First-principles data

With LDA, we obtain for a two-dimensional crystal of ordered W0.5Mo0.5O3 (remark: doubtful) an EA of 7.42 eV.
Calculations on a two-dimensional crystal of Bi2Sc2SeS3Te2 with revPBE yield an EA of 5.02 eV.
Calculations on a two-dimensional crystal of ordered InSe0.5S0.5 with PBE+D4 (remark: doubtful) yield an EA of 4.59 eV.
With PBE0@PBE, we obtain for a two-dimensional crystal of GeS (germanium monosulfide) (-1.2% in-plane biaxial strain) an EA of 2.83 eV.
With GGA-PBE, we obtain for a two-dimensional crystal of WMoS2Se2 (+0.8% in-plane biaxial strain) (remark: doubtful) an EA of 3.82 eV.
Calculations on a two-dimensional crystal of ZrSe2 (zirconium diselenide) with HSEsol yield an EA of 5.03 eV.
Calculations on a two-dimensional crystal of W2MoS3Se3 (+2.4% in-plane uniaxial strain perpendicular to the shortest lattice vector) with HSE06@PBE (remark: doubtful) yield an EA of 3.30 eV.
Calculations on a two-dimensional crystal of ordered GaSe0.5S0.5 with r²SCAN+D3(BJ) (remark: doubtful) yield an EA of 3.76 eV.
Calculations on a two-dimensional crystal of GaSBr (+1% in-plane biaxial strain) with GGA-PBEsol yield an EA of 4.87 eV.
With WC, we obtain for a two-dimensional crystal of lead tin oxide PbSnO2 an EA of 1.99 eV.
With HSE, we obtain for a sheet of PtS2 an EA of 4.41 eV.
Calculations on a two-dimensional crystal of MoS2 (molybdenum disulphide) (same cell size and shape as TaS2) with GGA-PBEsol yield an EA of 4.96 eV.
Calculations on a two-dimensional crystal of AuCl (gold monochloride) (same cell size and shape as AuBr) with PBE0@PBE yield an EA of 2.76 eV.
Calculations on a two-dimensional crystal of SnSe2 (tin(IV) selenide) with HSE yield an EA of 5.15 eV.
With GGA-PBEsol, we obtain for a sheet of W2Te3S (+1.5% biaxial strain in its plane) (remark: doubtful) an EA of 4.06 eV.
Calculations on a two-dimensional crystal of Zn2PI with PBE+D3(BJ) (remark: doubtful) yield an EA of 2.75 eV.